TM run on Mg4ZnS3Se2 in R3m finished: electron effective mass m* = 0.21 m_0
r2SCAN+D3(BJ)-ATM run on InTaO4 in Cmmm finished: computed smallest direct gap = 3.068 eV